Simulation summary

tetragonal CCOC (Ca2CuO2Cl2) [I4/mmm], (1 0 0)-oriented surface, d_slab = 7.7 Å; GGA-PBEsol; density of states within about 0.2 eV of the Fermi level: 0.313 states/eV per atom
D1a Ni4Mo(0 0 1) surface, d_slab = 3.5 Å; GGA-PBE; density of states within about 0.2 eV of the Fermi level: 1.340 states/eV per atom